Compound & Case & Theory & Remark & Result \\
\hline
a 6-atom In cluster on bare Si(100), with buckled dimers (p(2×2)) & lowest form found, unreacted with the surface & rev-vdW-DF2 & the same calculation in r2SCAN+rVV10 missed its lab check; the flat form isn't level & binding energy per atom relative to isolated adatoms (positive = bound) 0.23 eV; detachment energy of one atom to an isolated adatom 0.19 eV; per-atom atomisation energy of the adsorbed cluster into gas-phase atoms, leaving the clean slab 2.82 eV; energy required to break up into separate 4- and 2-atom clusters on the surface 0.59 eV; energy required to break up into separate 3- and 3-atom clusters on the surface 0.08 eV \\
Co_4 on TiN(111):NH, with NH in all sites of the next N layer & minimum-energy configuration found, non-reacted with the surface & RPBE & the same calculation in r2SCAN+rVV10 missed its lab check; the intact adatom is only metastable; rests on an intact structure that is metastable against reacting with the surface; an idealized termination & binding energy per atom relative to isolated adatoms (positive = bound) 0.44 eV; detachment energy of one atom to an isolated adatom -0.27 eV \\